Computed values

ScPd2Zn2 in P-3m1
functional: HSE06 hybrid DFT
calculated band gap Eg: 0.00 eV

rhombohedral ordered Ta0.2Nb0.8 in R-3m, constrained to the TaMo4 lattice
functional: HSE06 hybrid DFT
calculated band gap Eg: 0.00 eV

rhombohedral gallium aluminum nitride (Ga4Al3N7) in R3m
functional: HSE06 hybrid DFT
calculated band gap Eg: 3.09 eV

cubic CsHgCl3 in Pm-3m
functional: HSE06 hybrid DFT
remark: doubtful
calculated band gap Eg: 0.65 eV

RbCsBr2 in R-3m
functional: HSE06 hybrid DFT
calculated band gap Eg: 5.39 eV

LiMgAu2 in Cmmm
functional: HSE03
calculated band gap Eg: 0.00 eV

LiCa2AgBr6 in R3
functional: HSE06 hybrid DFT
calculated band gap Eg: 4.60 eV

trigonal Pd-Cu-In compound PdCuIn2 in P-3m1
functional: GGA-PBEsol
calculated band gap Eg: 0.00 eV